Computed values

According to PBEsol, Si: the Si(001) surface with 3 O and 2 Si added, structure e4b4a0 has an energy difference ΔE with respect to the starting configuration of -0.46 eV.